Task: estimate the GGA-PBEsol result for Al₂LiKS₄ in I-4, No. 82.
Answer: magnetic moment 0.0 μ_B/atom

Q: What does r²SCAN give for ScMg₃O₃N in P4/nmm, No. 129?
A: The effective mass of electrons is 0.25 m_0.

Task: estimate the r2SCAN+rVV10 result for lead tetrachloride in P-43m, No. 215.
Answer: D_calc 3.91 g/cm^3, formation energy with respect to competing phases 118 meV/atom and E_coh 2.51 eV per atom

Task: estimate the r2SCAN+rVV10 result for BaNO₂Cl in Pmmn, No. 59.
Answer: magnetic moment 0.0 μ_B/atom

Task: estimate the HSE result for MgHoSiH in P4/nmm, No. 129 (remark: 4f levels left out).
Answer: computed bandgap 0.0 eV

Q: What does r2SCAN, of the electrons alone give for Ta2O3(C2O4)2 in Cmmm?
A: The refractive index anisotropy (Δn) is 0.193 and the refraction index is 1.794.

Q: What does r2SCAN+rVV10 give for Al₂CaP₂ in R-3m, No. 166?
A: The effective hole mass mh* along the direction of largest mass is 0.64 m_0, the energy separation between the highest and second-highest valence bands at the VBM k-point is 1.63 eV, the minimum energy separation to the next conduction band for states near the CBM is 0.38 eV, the minimum energy spacing between the highest and second-highest valence bands near the band edge is 1.53 eV, the mean effective mass m* of the heavier charge carrier is 0.38 m_0 and the e–h directional contrast is 53.1.

Q: What does GGA-PBEsol give for potassium dichloroargentate in Pmn2₁, No. 31?
A: The cell volume per atom is 25 A^3/atom.

Task: estimate the r²SCAN result for rubidium tetrafluoroborate in I4₁/amd, No. 141.
Answer: D_calc 3.22 g/cm^3, formation energy with respect to competing phases -295 meV/atom and E_coh 4.99 eV per atom

Q: What does r²SCAN give for half-Heusler FeTaSb?
A: The magnetic moment is 0.0 μ_B/atom.

Task: estimate the r²SCAN result for Au₂CaNaP₂ in P-3m1, No. 164.
Answer: E_f -0.7 eV per atom

Q: What does HSE give for NaGeTaO₅ in C2/c, No. 15?
A: The computed minimum vertical gap between the valence and conduction bands is 5.25 eV, the D_calc is 5.69 g/cm^3 and the formation energy with respect to competing phases is -31 meV/atom.